{"formula": "bare AlN(10-10) surface", "case": "surface Al atom (bonded to H and 3 N; 0.1 Å above the adsorbate-free surface's top heavy atom) beside reacted SiH3(NiPr2) (split into C6H16NSi (on Al and N) and H (on Al)), adsorbed at a surface density of 1.08 × 10¹⁴ per cm²", "xc": "r2SCAN+rVV10", "remark": "other products may be lower", "length of the Al–H bond [Å]": 1.61, "distance from Al to its nearest bonded N neighbour [Å]": 1.88, "largest bonded Al–N distance [Å]": 1.98}